Calculated properties

Calculations on one Ta atom on free-standing pristine monolayer 1H-MoS2, at 2% biaxial tension (where it lands, in a periodic sheet of 81 atoms) with HSE06+rVV10 on r2SCAN+rVV10 geometries yield a highest occupied eigenvalue aligned to the electrostatic vacuum potential on the atom's side of -5.22 eV and an energy of the lowest unoccupied state referenced to the atom-side vacuum level of -4.45 eV.
Calculations on one Sr atom on suspended single-layer 1H-MoTe2 with one O substituting for Te on the upper side (adsorption from the upper side, 63 sheet atoms per supercell) with r2SCAN+rVV10 yield a highest occupied eigenvalue aligned to the electrostatic vacuum potential on the atom's side of -3.66 eV and an energy of the lowest unoccupied state referenced to the atom-side vacuum level of -3.27 eV.